Crystal & System & Method & Remark & Smallest bonded In–O distance [Å] & Longest In–O bond length [Å] \\
\hline
hydroxylated bixbyite In2O3(111), with 3.4 bridging OH per nm² & surface In atom (bonded to 5 O; 1.5 Å below the adsorbate-free surface's top heavy atom) beside the adsorbed product of the step O-H* + AlCl3 → O-AlCl2* + HCl, coverage 0.56 per nm² & r2SCAN+rVV10 & the product may have lower forms & 2.09 & 2.28 \\